| crystal | space group | functional | calculated least direct gap [eV] | calculated band gap with spin-orbit coupling [eV] |
|---|---|---|---|---|
| AlSnF5 | P4 | HSE06 | 5.55 | 5.29 |